[r2SCAN on HSE06 geometries] gallium nitride (GaN), complex of Be in an interstitial position and substitutional P on the N site, charge +1, spin 1/2, about Cs symmetry, nucleus: Ga with 3 N at 1.92 Å and 1 P at 2.24 Å, 4.3 Å from the atom with the most spin (remark: this charge is never the stable one; the isotropic part lacks core polarization; in a test radical the isotropic part was over 25% off the all-electron value): isotropic ⁶⁹Ga hyperfine coupling a = 201 MHz, axial ⁶⁹Ga hyperfine coupling b (A∥ = a + 2b) = 7.33 MHz